According to r2SCAN+rVV10, an F atom (in F4Mo; bonded to Mo; one of 2 alike) of reacted MoF6 (split into F4Mo (on Ta) and 2 × F (on Ta)) on bare θ-TaN(0001), ending in Ta (coverage 1.12 per nm²) (remark: the surface is metastable, as it has a lower form; other products may be lower) has a F-Mo bond distance of 1.86 Å and a height above the topmost non-hydrogen atom of the adsorbate-free surface of 3.2 Å.